Simulation summary

formula & system & functional & remark & result \\
\hline
Ti(N(CH3)2)3Cp adsorbed on Si-terminated TiSi(210) (axes b < c < a) & - & rev-vdW-DF2 & - & zero-point energy change on adsorption 0.01 eV; net Bader charge on the adsorbate -0.07 e; work function change on adsorption (one adsorbate per 1.95 nm²) -0.58 eV; highest harmonic wavenumber of the adsorbate 3147 cm-1 \\
BH2OC(CH3)(CHC(CH3)(O)) adsorbed on Ir(111) & - & rev-vdW-DF2 & some starts fell apart, so it may be short-lived & zero-point energy change on adsorption -0.13 eV; net Bader charge on the adsorbate -0.35 e; work function change on adsorption (one adsorbate per 1.03 nm²) -1.30 eV; highest harmonic wavenumber of the adsorbate 3061 cm-1 \\
CO* on mixed Ru/Si-terminated RuSi(110) (CsCl structure) & - & rev-vdW-DF2 & - & zero-point energy change on adsorption 0.08 eV; net Bader charge on the adsorbate -0.20 e; work function change on adsorption (one adsorbate per 0.97 nm²) 0.14 eV; highest harmonic wavenumber of the adsorbate 1986 cm-1 \\
BH$_2$OC(CH$_3$)(CHC(CH$_3$)(O))(ads) on Mo(111) & - & rev-vdW-DF2 & - & zero-point energy change on adsorption -0.2 eV; net Bader charge on the adsorbate -1.74 e; work function change on adsorption (one adsorbate per 1.2 nm²) -0.41 eV; highest harmonic wavenumber of the adsorbate 3048 cm-1 \\
Si2Cl6 adsorbed on Si-terminated C54-TiSi2(111) & - & rev-vdW-DF2 & - & zero-point energy change on adsorption 0.02 eV; net Bader charge on the adsorbate -0.08 e; work function change on adsorption (one adsorbate per 1.36 nm²) -0.04 eV; highest harmonic wavenumber of the adsorbate 581 cm-1 \\
RhCp(CO)2 adsorbed on Rh(111) & - & rev-vdW-DF2 & - & zero-point energy change on adsorption -0.02 eV; net Bader charge on the adsorbate -0.07 e; work function change on adsorption (one adsorbate per 1.57 nm²) -0.61 eV; highest harmonic wavenumber of the adsorbate 3162 cm-1 \\
EtCpH adsorbed on Al/Co-terminated CoAl(110) & EtCpH: 1-ethylcyclopentadiene & rev-vdW-DF2 & - & zero-point energy change on adsorption -0.01 eV; net Bader charge on the adsorbate -0.80 e; work function change on adsorption (one adsorbate per 0.91 nm²) -1.12 eV; highest harmonic wavenumber of the adsorbate 3042 cm-1 \\
CH3NCH2 adsorbed on Si-terminated NiSi2(111) & - & rev-vdW-DF2 & - & zero-point energy change on adsorption 0.05 eV; net Bader charge on the adsorbate -1.24 e; work function change on adsorption (one adsorbate per 1.15 nm²) -0.40 eV; highest harmonic wavenumber of the adsorbate 2988 cm-1 \\
AlH$_2$I adsorbed on the Al/Sc termination of Al$_3$Sc(111) & - & rev-vdW-DF2 & some starts fell apart, so it may be short-lived & zero-point energy change on adsorption 0.02 eV; net Bader charge on the adsorbate -1.03 e; work function change on adsorption (one adsorbate per 1.16 nm²) 0.16 eV; highest harmonic wavenumber of the adsorbate 1884 cm-1 \\
SiHCl$_3$/PtSi(011), Si-terminated, axes b < a < c & - & rev-vdW-DF2 & - & zero-point energy change on adsorption 0.02 eV; net Bader charge on the adsorbate -0.04 e; work function change on adsorption (one adsorbate per 1.58 nm²) -0.24 eV; highest harmonic wavenumber of the adsorbate 2235 cm-1 \\
Ni(acac)2* on the Ni(111) surface & acac: acetylacetonate & rev-vdW-DF2 & - & zero-point energy change on adsorption -0.12 eV; net Bader charge on the adsorbate -0.90 e; work function change on adsorption (one adsorbate per 1.32 nm²) -1.23 eV; highest harmonic wavenumber of the adsorbate 3038 cm-1 \\
HI adsorbed on Si-terminated MnP-type RhSi(011) (axes b < a < c) & - & rev-vdW-DF2 & some starts fell apart, so it may be short-lived & zero-point energy change on adsorption 0.03 eV; net Bader charge on the adsorbate 0.05 e; work function change on adsorption (one adsorbate per 1.58 nm²) -0.21 eV; highest harmonic wavenumber of the adsorbate 1959 cm-1 \\
H$_2$* on Si-terminated t-WSi$_2$(112) & - & rev-vdW-DF2 & - & zero-point energy change on adsorption 0.03 eV; net Bader charge on the adsorbate -0.01 e; work function change on adsorption (one adsorbate per 1.24 nm²) -0.01 eV; highest harmonic wavenumber of the adsorbate 4261 cm-1 \\
MoO$_2$I on the Si-terminated (110) surface of Mo$_3$Si & - & rev-vdW-DF2 & - & zero-point energy change on adsorption 0.04 eV; net Bader charge on the adsorbate -1.90 e; work function change on adsorption (one adsorbate per 1.35 nm²) 0.23 eV; highest harmonic wavenumber of the adsorbate 638 cm-1 \\
TaF$_3$ adsorbate on an ε-TaN(10-11) slab with N termination & - & rev-vdW-DF2 & - & zero-point energy change on adsorption 0.03 eV; net Bader charge on the adsorbate -0.03 e; work function change on adsorption (one adsorbate per 1.12 nm²) 0.63 eV; highest harmonic wavenumber of the adsorbate 629 cm-1 \\
SiH$_3$Cl/IrSi(011), Si-terminated, axes b < a < c & - & rev-vdW-DF2 & some starts fell apart, so it may be short-lived & zero-point energy change on adsorption 0.01 eV; net Bader charge on the adsorbate 0.02 e; work function change on adsorption (one adsorbate per 1.57 nm²) -0.32 eV; highest harmonic wavenumber of the adsorbate 2207 cm-1 \\